Calculations on the elementary step Si2H6* + F* ⟶ SiH3SiH2* + HF* on F-precovered Ir(111) at 11.6 F per nm² (supercell area of 1.03 nm²) with rev-vdW-DF2 (remark: this method missed its lab check on clean surfaces' barriers; a pose with a barely broken bond is lower; an adsorbate has partly split; an adsorbed state may be short-lived; it may split as it lands; only an estimate, as no saddle converged) yield an E_a relative to separately adsorbed reactants of 0.47 eV.
With RPBE//rev-vdW-DF2, we obtain for the elementary step HCl(ads) + O(ads) → OH(ads) + Cl(ads) on Cu(111) an E_a relative to separately adsorbed reactants of 0.12 eV.
With optB88-vdW//rev-vdW-DF2, we obtain for the reaction Ru(cymene)(chd)* + O* → Ru(cyclo[C(C(CH3)2)CHCHC(CH3)CHCH])(chd)* + OH* on Ru(0001) (chd: 1,3-cyclohexadiene, cymene: p-cymene) (remark: the same calculation in rev-vdW-DF2 missed its lab check) an E_a relative to separately adsorbed reactants of 1.49 eV.
Calculations on the Langmuir–Hinshelwood step SiF(a) + H(a) → HF(a) + Si(a) on the Si-terminated (011) face of IrSi (cell edges ordered b < a < c) with RPBE//rev-vdW-DF2 yield an E_a relative to separately adsorbed reactants of 1.98 eV.
Calculations on the reaction between adsorbed Al(N(CH3)2)2 and adsorbed TiF4 yielding Al(N(CH3)2)2F and TiF3 adsorbates on aluminum-terminated Al3Ti(110) with rev-vdW-DF2 (remark: this method missed its lab check) yield an E_a relative to separately adsorbed reactants of 0.55 eV.
Calculations on the reaction CHCHCHCCCHO* + O* → CCHCHCCCHO* + OH* on Rh(211) with optB88-vdW//rev-vdW-DF2 (remark: the same calculation in rev-vdW-DF2 missed its lab check) yield an E_a relative to separately adsorbed reactants of 1.24 eV.
With rev-vdW-DF2, we obtain for the reaction Rh(acac)(CO)2* + H* → Rh(CO)2* + Hacac* on Si-terminated MnP-type RhSi(011) (axes b < a < c) (Hacac: acetylacetone (enol), acac: acetylacetonate) (remark: this method missed its lab check; only an estimate, as no saddle converged) an E_a relative to separately adsorbed reactants of 0.72 eV.
With r²SCAN+rVV10//rev-vdW-DF2, we obtain for the surface reaction Al(CH3)3Br(ads) + TaBr4(ads) → Al(CH3)2Br(ads) + Ta(CH3)Br4(ads) on Al-terminated Al3Ta(110) (remark: the same calculation in rev-vdW-DF2 missed its lab check; only an estimate, as no saddle converged; further bonds break past the saddle) an E_a relative to separately adsorbed reactants of 1.88 eV.
Calculations on the reaction NH3* + O* → NH2* + OH* on N-terminated ε-TaN(10-11) with RPBE//rev-vdW-DF2 yield an E_a relative to separately adsorbed reactants of 1.00 eV.
With r²SCAN+rVV10//rev-vdW-DF2, we obtain for the reaction Mo(NH2)F6* + H* → Mo(NH2)F5* + HF* on Mo/N-terminated β-Mo2N(001) (remark: the same calculation in rev-vdW-DF2 missed its lab check; may include the slab's own magnetism; only an estimate, as no saddle converged) an E_a relative to separately adsorbed reactants of 1.74 eV.
Calculations on the surface reaction Al(CH3)2(ads) + MoO2Cl2(ads) → Al(CH3)2Cl(ads) + MoO2Cl(ads) on Mo(321) with r²SCAN+rVV10//rev-vdW-DF2 (remark: the same calculation in rev-vdW-DF2 missed its lab check; the barrier may be too low, as DFT didn't follow the whole path; a much lower path may exist) yield an E_a relative to separately adsorbed reactants of 2.17 eV.
With optB88-vdW//rev-vdW-DF2, we obtain for Cl abstraction from Cp2ScCl* by AlCl2* yielding Cp2Sc* and AlCl3* on the Al/Sc termination of Al3Sc(111) (remark: the same calculation in rev-vdW-DF2 missed its lab check) an E_a relative to separately adsorbed reactants of 0.44 eV.
Calculations on the elementary step Al(CH3)2Cl* + CuCl* → Al(CH3)2Cl2* + Cu* on Al-terminated θ-CuAl2(001) with RPBE//rev-vdW-DF2 (remark: further bonds break past the saddle) yield an E_a relative to separately adsorbed reactants of 0.73 eV.
With r²SCAN+rVV10//rev-vdW-DF2, we obtain for MoBr4* + SiCl3* → MoBr3* + SiBrCl3* on tetragonal MoSi2(112) (Si termination) (remark: the same calculation in rev-vdW-DF2 missed its lab check; close to its periodic image, so may depend on the cell's size; further bonds break past the saddle) an E_a relative to separately adsorbed reactants of 1.78 eV.
With rev-vdW-DF2, we obtain for the surface step SiN(CH3)2* + H* → HN(CH3)2* + Si* over Co/Si-terminated CoSi(100) (remark: this method missed its lab check; the saddle is only one stage's, and another may be higher; DFT didn't follow the whole path) an E_a relative to separately adsorbed reactants of 0.75 eV.
With r²SCAN+rVV10//rev-vdW-DF2, we obtain for the reaction of adsorbed Si3H8 with adsorbed Cl to form adsorbed SiH3SiH2SiH2 and adsorbed HCl on the Si-terminated (111) surface of TiSi2 in the C54 structure (remark: the same calculation in rev-vdW-DF2 missed its lab check) an E_a relative to separately adsorbed reactants of 1.35 eV.
Calculations on the surface reaction WOF4(ads) + Zn(ads) → WOF3(ads) + ZnF(ads) on W(110) with r²SCAN+rVV10//rev-vdW-DF2 (remark: the same calculation in rev-vdW-DF2 missed its lab check; only an estimate, as no saddle converged; the top lies below the separated reactants or products) yield an E_a relative to separately adsorbed reactants of -0.15 eV.
With rev-vdW-DF2, we obtain for WBr5* + SiI3* → WBr4* + SiBrI3* on tetragonal WSi2(112) (Si termination) (remark: this method missed its lab check; only an estimate, as no saddle converged) an E_a relative to separately adsorbed reactants of 0.84 eV.
Calculations on the reaction AlCl3* + CoCl2* → AlCl4* + CoCl* on Al/Co-terminated CoAl(110) with rev-vdW-DF2 (remark: this method missed its lab check; only an estimate, as no saddle converged) yield an E_a relative to separately adsorbed reactants of 1.10 eV.
Calculations on the reaction NbBr5* + SiI3* → NbBr4* + SiBrI3* on Si-terminated NbSi2(10-12) with rev-vdW-DF2 (remark: this method missed its lab check; further bonds break past the saddle) yield an E_a relative to separately adsorbed reactants of 1.03 eV.
Calculations on the conversion of adsorbed RhCl(CO)2 and adsorbed AlI2 into adsorbed Rh(CO)2 and adsorbed AlClI2 on Al/Rh-terminated RhAl(110) with rev-vdW-DF2 (remark: this method missed its lab check; a pose with a barely broken bond is lower; close to its periodic image, so may depend on the cell's size) yield an E_a relative to separately adsorbed reactants of 0.34 eV.